Computed values

hybrid DFT (HSE06) predicts that the (010) surface of ScSbTe3 (Pnma) (6.3 Å film) has a valence band maximum below the vacuum level of 5.48 eV.

hybrid DFT (HSE06) predicts that the (010) SnLa2O5 surface (Pbam) (9.7 Å film) has a valence band maximum below the vacuum level of 5.21 eV.

HSE03 gives a sheet of InSbSe (Cm) (1 layer) (remark: doubtful) a valence band maximum below the vacuum level of 5.52 eV.

hybrid DFT (HSE06) predicts that the (11-20) YLaAsSb surface (R3m) (4.3 Å film) has a valence band maximum below the vacuum level of 4.48 eV.

DFT (LDA) predicts that a two-dimensional structure of ordered MoSe1.6Te0.4 (Cm) (2 layers) has a valence band maximum below the vacuum level of 5.09 eV.

HSE06+D3 predicts that a two-dimensional structure of BiSeI (P2_1/m) (2 layers) has a valence band maximum below the vacuum level of 6.53 eV. As measured, BiSeI (Pnma) has an ionisation energy of 6.3 eV (approximate; BiOI contamination observed on sample surface).

hybrid DFT (HSE06) predicts that the (001) inverse perovskite Ba3SiO surface (7.4 Å film) has a valence band maximum below the vacuum level of 1.78 eV.

hybrid DFT (HSE06) predicts that a two-dimensional structure of ordered Zr0.75Ti0.25S2 has a valence band maximum below the vacuum level of 6.96 eV.

HSE03 predicts that a neutral F vacancy (site 2 of 3) in a sheet of MgV2O2F8 (26-atom cell) (remark: doubtful) has a valence band maximum below the vacuum level of 7.15 eV.

TASK predicts that a two-dimensional structure of ordered GaSe0.5S0.5 (Pm) (2 layers) has a valence band maximum below the vacuum level of 5.91 eV.

rev-vdW-DF2 gives a two-dimensional structure of SbSe2 (C2/m) (1 layer) a valence band maximum below the vacuum level of 5.26 eV.

r2SCAN+D3(BJ) gives a two-dimensional structure of Te2As2S (R-3m) (2 layers) a valence band maximum below the vacuum level of 4.94 eV.